Calculated properties

We ran r2SCAN+rVV10 on monoclinic PbIn2UCl8 in P2/m, no. 10 and found that its electron mass within layers is 12 m_e, its electron density of states mass is 8.6 m_e, its effective density of conduction states at 300 K is 6.3e+20 per cm³, its distance to the next conduction band of its spin is 0.00 eV, its distance to the conduction bottom of the other spin is 0.83 eV and its hole mass is 3.7 m_e.